DFT results

According to PET-OMat-S (machine-learned potential), ordered LaZn1.5Cd0.5 (No. 187) has an elastic Debye temperature of 197.4 K.